1. Al<sub>2</sub>AgLiTe<sub>4</sub> in I-42m: PBEsol Hill-averaged shear modulus G<sub>H</sub> 14.62 GPa, Hill Young's modulus E<sub>H</sub> 39.04 GPa, C<sub>11</sub> 52.38 GPa, C<sub>12</sub> 36.78 GPa, C<sub>13</sub> 31.01 GPa, C<sub>33</sub> 53.43 GPa
2. B<sub>4</sub>PAsSb<sub>2</sub> in Amm2, (010) biaxial strain, ε = -1.5%: HSE06 calculated energy band gap 1.11 eV
3. Pb<sub>6</sub>S<sub>5</sub> in C2/m, (001) plane strained biaxially by +2%, remaining dimensions unchanged: r2SCAN frequency of the lowest Γ-point optical mode (negative values denote imaginary frequencies) -67.39 cm-1
4. MoSiGe in P3<sub>2</sub>12: LDA elastic Debye temperature θ<sub>D</sub> 576.4 K
5. Y2H2SOSe2 in Pm: PBEsol directionally averaged hole effective mass (harmonic mean) 0.761 m_e, highest Γ-point phonon frequency of the simulation cell 3561 cm-1
6. Rb6Te2SeS in P3: HSE06 mass density 3.475 g cm⁻³, avg. NN distance r<sub>NN</sub> 3.240 Å, cell parameter a 9.191 Å, lattice parameter c 5.742 Å, first-shell ⟨d⟩ at the Rb site 3.953 Å
7. AgInSSe in R-3m, at the lattice parameters of YAgSSe: r2SCAN frequency of the lowest Γ-point optical mode (negative values denote imaginary frequencies) -49.06 cm-1
8. BiAuCa<sub>2</sub> in Immm: PBEsol+D3(BJ) volume 24.8 Å^3/atom
9. CuMoBa<sub>2</sub>N in P4/mmm: HSEsol (remark: doubtful: the result may have an error that comes from the set-up or the analysis) largest on-site spin moment 1.338 μB
10. Zn<sub>3</sub>CdS<sub>3</sub>Se in P3m1: Stillinger-Weber (force field) Hill-averaged shear modulus G<sub>H</sub> 36.05 GPa, Hill Young's modulus E<sub>H</sub> 93.89 GPa, C<sub>11</sub> 126.7 GPa, C<sub>12</sub> 54.30 GPa, C<sub>13</sub> 52.78 GPa, C<sub>33</sub> 139.8 GPa
11. Sc3Al3N2O6 in C2/m: evGW0@r2SCAN calculated energy band gap 5.19 eV
12. Ga<sub>3</sub>In<sub>3</sub>Co<sub>4</sub>Mn<sub>2</sub> in I4/mmm: PBEsol density of states within about 0.4 eV of the Fermi energy 0.647 states/eV per atom, spin polarization around the Fermi energy -12.09 %, Hill-averaged shear modulus G<sub>H</sub> 53.63 GPa, Hill Young's modulus E<sub>H</sub> 142.5 GPa, highest Γ-point phonon frequency of the simulation cell 254.2 cm-1, largest on-site spin moment 2.783 μB
13. AgAlSn in F-43m: r2SCAN density of states within about 0.2 eV of the Fermi energy 0.304 states/eV per atom, average Fermi velocity 11.51 10⁵ m/s, Drude ħω_p (rms average over x, y and z) 6.989 eV, bulk resistivity × MFP, directional mean 12.07 10⁻¹⁶ Ω m²
14. In2TaAsO8 in Cmmm: r2SCAN+D3(BJ) (remark: doubtful) CBM effective mass 0.59 m_e
15. HgCd<sub>4</sub>S<sub>4</sub>Te in Imm2, (001) biaxial strain, ε = -2%: TASK calculated lowest direct bandgap 1.295 eV
16. SiH3I in Pmn21: HSE06+D3 (remark: without LO-TO splitting) ω<sub>max</sub>(Γ) 2264 cm-1
17. methane (CH<sub>4</sub>) in I-43m: HSE06+D3 (remark: doubtful: two programs disagree under rVV10) cell parameter a 4.546 Å
18. Ni<sub>2</sub>Sc<sub>4</sub>InMg<sub>3</sub> in Amm2: r2SCAN+rVV10 density of states within about 0.4 eV of the Fermi energy 0.532 states/eV per atom
19. Zn<sub>2</sub>TiMg in Fm-3m: MACE-MPA-0 (machine-learned potential) formation energy per atom -0.11 eV atom⁻¹
20. vanadium aluminum carbide (V<sub>2</sub>AlC) in R-3m: PBEsol volume 11.9 Å^3/atom
21. SnAg<sub>2</sub>CdTe<sub>4</sub> in I-42m: MACE-MPA-0 (machine-learned potential) B<sub>0</sub> 33 GPa
22. Zr2WIn in P4/mmm: PET-OMat-S (machine-learned potential) C<sub>44</sub> 57.20 GPa, Poisson's ratio (Hill) 0.309, v<sub>L</sub> (polycrystal) 4.353 km/s, v<sub>t</sub> (polycrystal) 2.289 km/s, elastic Debye temperature θ<sub>D</sub> 277.5 K
23. Ti<sub>5</sub>TaC<sub>3</sub>N<sub>3</sub> in P4mm: PBEsol resistivity ρ at 300 K 20.9 μΩ-cm
24. NaHgSbSe4 in I-4: HSE06 calculated energy band gap 2.08 eV
25. MgAgSe2O6 in C2/m: PBEsol (remark: without LO-TO splitting) ω<sub>max</sub>(Γ) 896 cm-1
26. FeRuBaSe<sub>6</sub> in P312: r2SCAN (remark: doubtful: it relaxed to a cell whose proportions differ from the given one's by over 8%) net spin moment 0.26 μB per atom
27. RhNb<sub>2</sub>Ta<sub>3</sub> in P4/mmm: SevenNet-l3i5 (machine-learned potential) (remark: without LO-TO splitting) ω<sub>max</sub>(Γ) 196 cm-1
28. Sc3RbK2S6 in Cm: r2SCAN directionally averaged hole effective mass (harmonic mean) 0.617 m_e
29. PdAu<sub>4</sub>La in F-43m: PBEsol frequency of the lowest Γ-point optical mode (negative values denote imaginary frequencies) 41.89 cm-1, λ 0.593, electron mean free path λ (300 K) 4.366 nm
30. carbon dioxide (CO<sub>2</sub>) in C2/c: r2SCAN+D3(BJ) calculated lowest direct bandgap 7.253 eV
31. HgNa<sub>2</sub>Br<sub>2</sub>Cl<sub>2</sub> in Cmmm: LDA formation energy per atom -1.46 eV atom⁻¹
32. La<sub>2</sub>AsO<sub>2</sub> in I4/mmm, at the lattice parameters of Y<sub>2</sub>AsO<sub>2</sub>: PBEsol density of states within about 0.2 eV of the Fermi energy 0.282 states/eV per atom